First-principles data

Q: What does r2SCAN+D3(BJ) give for Ta5Pt (C2/m)?
A: The DOS within ~0.2 eV of EF is 0.594 states/eV per atom.

Q: What does HSE06 give for NbWMo₂ (Imm2)?
A: The DOS within ~0.2 eV of EF is 0.353 states/eV per atom and the mean magnitude of the group velocity on the Fermi surface is 8.761 10⁵ m/s.

Q: What does HSE06 give for Hf₄CoAg (P4/mmm)?
A: The DOS within ~0.2 eV of EF is 0.405 states/eV per atom, the spin polarisation of the electronic states near the Fermi level is -30.63 % and the largest local spin magnetic moment μ_spin is 1.713 μB.

Task: estimate the BEEF-vdW result for HfTiP (P-62m).
Answer: DOS within ~0.2 eV of EF 0.942 states/eV per atom

Task: estimate the mBEEF result for Hf₄Nb₄AlIn (Cmmm).
Answer: DOS within ~0.2 eV of EF 0.910 states/eV per atom

Q: What does r2SCAN+SOC give for TiTaAlC (P6₃mc)?
A: The DOS within ~0.2 eV of EF is 0.335 states/eV per atom.

Task: estimate the r2SCAN+SOC result for Sc2TiC2 (C2/c).
Answer: DOS within ~0.2 eV of EF 0.470 states/eV per atom

Task: estimate the rev-vdW-DF2 result for V₂W (I4/mmm).
Answer: DOS within ~0.2 eV of EF 1.175 states/eV per atom and mean magnitude of the group velocity on the Fermi surface 4.262 10⁵ m/s

Q: What does GFN1-xTB (tight binding) give for 1T-TiS₂ (P-3m1) (+2% uniaxial strain along [11-20], other dimensions held) (remark: doubtful: it relaxed to a cell whose proportions differ from the given one's by over 8%)?
A: The DOS within ~0.2 eV of EF is 1.745 states/eV per atom, the mean magnitude of the group velocity on the Fermi surface is 0.490 10⁵ m/s, the strain-induced change in total energy is 2.682 meV atom⁻¹ and the axial stress under uniaxial loading (tensile positive) is 2.204 GPa.

Q: What does LDA (VWN) give for VNi₂Al (Fm-3m)?
A: The DOS within ~0.2 eV of EF is 0.965 states/eV per atom and the mean magnitude of the group velocity on the Fermi surface is 2.306 10⁵ m/s.

Q: What does AM05 give for VCrPt₄ (Pmmm) (+1.5% uniaxial strain along [010])?
A: The DOS within ~0.2 eV of EF is 0.856 states/eV per atom, the spin polarisation of the electronic states near the Fermi level is 14.40 % and the largest local spin magnetic moment μ_spin is 1.612 μB.

Task: estimate the HSE06 result for Mg₃Pt₂Cu (Cmmm).
Answer: DOS within ~0.2 eV of EF 0.276 states/eV per atom

Q: What does r2SCAN+SOC give for Ti₄Pt (R-3m)?
A: The DOS within ~0.2 eV of EF is 1.248 states/eV per atom.

Task: estimate the LDA result for Ga2GeTe4 (C2/m) (on the lattice of Sc2GeTe4).
Answer: DOS within ~0.2 eV of EF 0.421 states/eV per atom

Task: estimate the HISS result for Au₂Al (P-62m) (remark: doubtful: differences from other cells or methods may come from unequal k-meshes, smearings or other settings).
Answer: DOS within ~0.2 eV of EF 0.233 states/eV per atom

Task: estimate the PBEsol result for ZrTaB4 (Immm).
Answer: DOS within ~0.2 eV of EF 0.225 states/eV per atom, VRH shear modulus G 234.9 GPa, Young's modulus (Voigt–Reuss–Hill average) 552.5 GPa, directionally averaged bare plasma frequency 7.181 eV, orientationally averaged ρλ figure of merit 9.001 10⁻¹⁶ Ω m² and Voigt-Reuss-Hill Poisson ratio ν_VRH 0.176

Task: estimate the MS-B86bl result for Co₃Si (P6₃/mmc) (+1.2% uniaxial strain along [0001]).
Answer: DOS within ~0.2 eV of EF 0.813 states/eV per atom, strain-induced change in total energy 2.006 meV atom⁻¹ and axial stress under uniaxial loading (tensile positive) 5.326 GPa

Q: What does r2SCAN give for FeCu₂Sn₄ (I4/mmm)?
A: The DOS within ~0.2 eV of EF is 0.394 states/eV per atom.

Q: What does PBEsol give for Ni₂CuAl₃ (Cmmm)?
A: The DOS within ~0.2 eV of EF is 0.272 states/eV per atom, the VRH shear modulus G is 70.25 GPa, the Young's modulus (Voigt–Reuss–Hill average) is 183.9 GPa, the Voigt-Reuss-Hill Poisson ratio ν_VRH is 0.309, the longitudinal wave velocity of the polycrystalline aggregate is 6.502 km/s and the transverse acoustic velocity vT in polycrystalline form is 3.419 km/s.

Q: What does r2SCAN+SOC give for HfTiPd (P4/nmm) (on the lattice of HfTiCu)?
A: The DOS within ~0.2 eV of EF is 0.738 states/eV per atom.

Q: What does PBEsol give for Ca₂PtAu (P4/mmm) (remark: doubtful)?
A: The DOS within ~0.2 eV of EF is 0.412 states/eV per atom.

Task: estimate the PBEsol result for V₂MoPd (P4/mmm).
Answer: DOS within ~0.2 eV of EF 1.133 states/eV per atom, mean magnitude of the group velocity on the Fermi surface 2.867 10⁵ m/s, VRH shear modulus G 72.80 GPa, Young's modulus (Voigt–Reuss–Hill average) 196.7 GPa, elastic modulus C11 328.5 GPa and elastic modulus C12 182.1 GPa

Task: estimate the LDA result for Ba₂SnGe (Amm2).
Answer: DOS within ~0.2 eV of EF 0.395 states/eV per atom and mean magnitude of the group velocity on the Fermi surface 3.136 10⁵ m/s

Task: estimate the rev-vdW-DF2 result for GeSnS₃Te (P3m1).
Answer: DOS within ~0.2 eV of EF 0.383 states/eV per atom

Task: estimate the PBEsol result for GeSn₉ (R3m) (+3% biaxial strain in the (0001) plane, other dimensions held).
Answer: DOS within ~0.2 eV of EF 0.118 states/eV per atom, strain-induced change in total energy 18.35 meV atom⁻¹ and average of the two in-plane principal stresses (tension taken as positive) 2.662 GPa

Task: estimate the HSEsol result for Ta2Ge (I4/mmm).
Answer: DOS within ~0.2 eV of EF 0.294 states/eV per atom and mean magnitude of the group velocity on the Fermi surface 7.452 10⁵ m/s

Task: estimate the PBEsol result for 1T-TaSe2 (P-3m1) (+2% uniaxial strain along [1-100], other dimensions held).
Answer: DOS within ~0.2 eV of EF 0.560 states/eV per atom and mean magnitude of the group velocity on the Fermi surface 4.909 10⁵ m/s

Task: estimate the r2SCAN+rVV10+SOC result for SrCuZn2Sn (Imm2).
Answer: DOS within ~0.2 eV of EF 0.427 states/eV per atom

Task: estimate the HSE06 result for Zr2Co2Ni (Immm) (remark: doubtful: it relaxed to a cell whose proportions differ from the given one's by over 8%).
Answer: DOS within ~0.2 eV of EF 0.421 states/eV per atom

Task: estimate the N12 result for Nb₄TaMo₃ (P4/mmm).
Answer: DOS within ~0.2 eV of EF 0.868 states/eV per atom

Q: What does TM give for BaRh₂Sb₂ (I4/mmm)?
A: The DOS within ~0.2 eV of EF is 0.708 states/eV per atom.

Q: What does PBEsol give for Zn₃InO₄ (I-42m)?
A: The DOS within ~0.2 eV of EF is 0.139 states/eV per atom, the VRH shear modulus G is 33.07 GPa, the Young's modulus (Voigt–Reuss–Hill average) is 91.41 GPa, the elastic modulus C11 is 156.2 GPa, the elastic modulus C12 is 115.7 GPa and the elastic modulus C13 is 115.4 GPa.